Fe3CoB2 in Fmm2, neutral Fe vacancy (next to 4 B, 4 Co and 7 Fe), 36-atom cell, from the pure elements; PET-OMat-S (machine-learned potential); formation energy 1.91 eV